IrLaRbO₄ (No. 107), +1% equibiaxial strain in (100) by MACE-MPA-0 (machine-learned potential) → energy difference ΔE with respect to the unstrained lattice 2.019 meV per atom, average in-plane stress (σ_xx + σ_yy)/2 (tensile > 0) 2.161 GPa
phosphorus, ultrathin sheet, -0.8% uniaxial strain along the shortest lattice vector by PBEsol → energy difference ΔE with respect to the unstrained lattice 0.627 meV per atom, uniaxial stress (tension positive) -0.702 N/m
ordered Na₀.₅Li₀.₅Ta₀.₅Nb₀.₅O₃ (No. 146), +1% [11̄00] uniaxial strain by PET-MAD-S 1.6 (machine-learned potential) → energy difference ΔE with respect to the unstrained lattice 0.639 meV per atom, axial stress under uniaxial loading (tensile positive) 1.729 GPa
trirutile Cr₂TeO₆, -0.75% equibiaxial strain in (001) by MACE-MPA-0 (machine-learned potential) (remark: not the ground state) → energy difference ΔE with respect to the unstrained lattice 1.212 meV per atom, average in-plane stress (σ_xx + σ_yy)/2 (tensile > 0) -2.419 GPa
GeHf₃O₈ (No. 5), applied [001]–[010] shear of +2.25% by PET-OMat-S (machine-learned potential) → energy difference ΔE with respect to the unstrained lattice 0.836 meV per atom, σ_shear 0.448 GPa
ordered Mg₀.₂₅Zn₀.₇₅O (No. 156), -1% equibiaxial strain in (101̄0) by SevenNet-0+D3(BJ) (machine-learned potential) → energy difference ΔE with respect to the unstrained lattice 1.268 meV per atom, average in-plane stress (σ_xx + σ_yy)/2 (tensile > 0) -1.676 GPa
ordered Ge₀.₇₅Si₀.₂₅ (No. 160), -0.75% equibiaxial strain in (0001) by Tersoff (force field) → energy difference ΔE with respect to the unstrained lattice 1.510 meV per atom, average in-plane stress (σ_xx + σ_yy)/2 (tensile > 0) -1.484 GPa
ordered Sn₀.₅Ge₀.₅ (No. 12), +4.5% equibiaxial strain in (010) by PET-OMat-S (machine-learned potential) → energy difference ΔE with respect to the unstrained lattice 17.59 meV per atom, average in-plane stress (σ_xx + σ_yy)/2 (tensile > 0) 0.691 GPa
GeSiN₂O (No. 9), -1% [010] uniaxial strain by PBEsol → energy difference ΔE with respect to the unstrained lattice 0.801 meV per atom, axial stress under uniaxial loading (tensile positive) -1.725 GPa
BiNaF₂Br₂ (No. 99), +2% equibiaxial strain in (001), other strain components zero by SevenNet-l3i5 (machine-learned potential) → energy difference ΔE with respect to the unstrained lattice 4.621 meV per atom, average in-plane stress (σ_xx + σ_yy)/2 (tensile > 0) 1.732 GPa
GeSi₂O₆ (No. 5), +1.2% [100] uniaxial strain by rigid-ion Morse (force field) → energy difference ΔE with respect to the unstrained lattice 0.357 meV per atom, axial stress under uniaxial loading (tensile positive) 0.696 GPa
HfZr2TiO8 (C222), -3% biaxial strain in the (001) plane by PBEsol → energy difference ΔE with respect to the unstrained lattice 14.26 meV per atom, average in-plane stress (σ_xx + σ_yy)/2 (tensile > 0) -5.629 GPa